crystal  symmetry  system  functional  remark  EA [eV]  lab value
MnTiI₆  No. 146  2D slab, number of layers: 1  DFT (LDA)  -  5.4  -
hexagonal LiI  -  (101̄0)-oriented surface, 11.9 Å slab  DFT-HSE06  -  1.9  LiI (Fm-3m): electron affinity = 1.4 eV
LiZnSb  No. 186  (112̄0)-oriented surface, 8.7 Å slab  DFT-PBEsol  -  3.4  -
GeSiO4  Cmmm  (100) surface, 6.1 Å film  PW91  -  5.2  -
Sr₄As₂O  No. 139  (100)-oriented surface, 9.7 Å slab  PBE+D4  -  2.0  -
SrCuO2  Cmcm  (001) surface, 4.0 Å film  DFT-PBE  -  3.8  -
Ge3STe2  Cm  (010) surface, 4.0 Å film  DFT-HSE06  -  3.8  -
BiSb₅Te₉  No. 8  2D slab, number of layers: 1  r²SCAN+D3(BJ)  -  4.2  -
LiCaP  No. 189  (101̄0)-oriented surface, 6.0 Å slab  DFT-r2SCAN  -  2.1  -
ordered AlSe₀.₅S₀.₅  -  aluminum-site cadmium (Cd_Al) (next to 1 Al and 3 S) in a sheet, Cd doping level: 7.14%  RPBE  doubtful  5.4  -
HfSnO4  Cmmm  (100) surface, 6.8 Å film  DFT-PBEsol  -  5.9  -
Bi2OSe2  P4/nmm  (100) surface, 8.1 Å film  HSE06@PBE  -  4.3  -
TaNbO₅  No. 8  (010)-oriented surface, 5.8 Å slab  DFT-PBEsol  -  3.8  -
Sb2S2BrI  -  sheet  LAK  -  3.5  -
Sn₂PtSSe₅  No. 8  2D slab, number of layers: 1  DFT-PBE  doubtful  4.6  -
PdSeS  Pca21  (100) surface, 5.8 Å film  WC  -  4.7  -
GaAl₂P₃  No. 44  (010)-oriented surface, 17.5 Å slab  DFT-r2SCAN  -  4.3  -
GaSb  -  (110) thin film, thickness ≈ 11 Å  DFT-PBE  -  4.1  -
BaScO₂I  No. 63  (100)-oriented surface, 6.0 Å slab  DFT-PBEsol  -  3.8  -
3R-WS₂  No. 160  2D slab, number of layers: 1  rev-vdW-DF2  -  4.0  -
ordered Cd₀.₅Hg₀.₅Te  No. 26  (110)-oriented surface, 8.0 Å slab  PBEsol+D3(BJ)  -  4.0  -
HfO₂  -  (010) thin film, roughly 8 Å in thickness, outermost Hf sites occupied by W  DFT-PBE  -  3.9  -
rock-salt BaSe  Fm-3m  (110) surface, 11.6 Å film  HSE06@PBE  -  2.0  BaSe (cubic, Fm-3m): electron affinity = 0.95 eV (298 K)
AlBN2  -  sheet  DFT-HSE06  -  1.6  -